Calculated properties

## RbAgInCl6 [C2], (100) surface, 13.8 Å film
LDA results
VBM depth below vacuum: 6.42 eV

## Lu2O2Se(11-20) surface [P-3m1], 7.4 Å thin film
HSE06 results
VBM depth below vacuum: 4.99 eV

## BaZn2Sb2(11-20) surface [P-3m1], 9.1 Å thin film
r²SCAN+D3(BJ)-ATM results
VBM depth below vacuum: 3.64 eV

## Li3TaO4 [C2/m], (010) surface, 7.6 Å film
HSE06 results
VBM depth below vacuum: 7.87 eV

## WMo2Se3Te3, neutral selenium on the tellurium site (SeTe) (next to 2 Mo and 1 W) in a sheet, 27-site supercell
HSE06 results
remark: doubtful
VBM depth below vacuum: 5.28 eV

## Al2BPAs2(11-20) surface [P3m1], 9.4 Å thin film
HSE06 results
VBM depth below vacuum: 5.36 eV

## Cd3Zn2S2Te3(11-20) surface [R3m], 8.5 Å thin film
LDA results
VBM depth below vacuum: 5.59 eV

## GaCl [C2/m], two-dimensional structure, 1-layer-thick film
r²SCAN+D3(BJ) results
VBM depth below vacuum: 4.88 eV

## KBiSeTe(11-20) surface [R3m], 6.6 Å thin film
PBEsol results
VBM depth below vacuum: 4.34 eV

## In3Ga2As5(100) surface [C2], 14.0 Å thin film
r²SCAN+D3(BJ) results
VBM depth below vacuum: 4.68 eV

## TiSnS4(110) surface [Imma], 5.0 Å thin film
HSE06 results
VBM depth below vacuum: 6.63 eV

## Ga2AlBAs4(010) surface [Cm], 5.7 Å thin film
optPBE-vdW results
VBM depth below vacuum: 5.27 eV